Calculated properties

Within r²SCAN, Ru3RhAl4 [Im-3m] is found to have a lattice constant a of 5.961 angstrom, a ρ of 8.062 g/cc and an avg. NN distance rNN of 2.581 angstrom.